First-principles data

[MEAM (force field)] Co4Ni3 (P63/m): C44 = 80.87 GPa, Poisson's ratio ν_H in the Hill approximation = 0.310, polycrystalline longitudinal elastic wave velocity v_l = 6.037 km/s, isotropic aggregate V_S = 3.168 km/s, Debye characteristic temperature from elastic data = 474.2 K
[HSE06] Ga4NP2As (P3m1), (11-20) surface, 5.6 Å film (remark: doubtful: it includes the strain energy of another functional's geometry): surface energy γ = 0.52 J/m²
[PBEsol+U] Nowotny–Juza lithium zinc arsenide, (110) surface plane, 16.6 Å thick (remark: doubtful: it includes the strain energy of another functional's geometry): surface energy γ = 0.60 J/m²
[HSE06] Nb3TiC2Ge2 (P3m1), neutral Ti-on-Nb antisite (site 2 of 3), 32-atom cell, from the pure elements (remark: doubtful: it includes the strain energy of another functional's geometry): defect formation energy = -0.48 eV
[HSE06] alpha-cristobalite germanium(IV) oxide, Ag atom occupying a Ge lattice site, substitution level 1/8: calculated largest energy gap near the Fermi level = 2.145 eV, calculated electronic gap between occupied and empty levels = 0.622 eV, net spin magnetization integrated over the cell = 1 μB, max. atomic spin moment m_s = 0.301 μB [measured: undoped GeO2 (rutile, P42/mnm): band gap 4.68 eV]
[r²SCAN+D4+SOC] Ag4Zn4AlGa3Te12 (P1): reciprocal of the direction-averaged inverse hole effective mass = 0.163 mₑ
[PBEsol] BaS3 (barium trisulfide) (Aea2), Bi atom occupying a S lattice site (5-fold site), substitution level 1/24: net spin magnetization integrated over the cell = 0.928 μB, max. atomic spin moment m_s = 0.170 μB
[r²SCAN] Li3AlGa2O6 (C2/m), Pb substituting for Li (site 2 of 2), 1 in 12: substitutional energy = 8.60 eV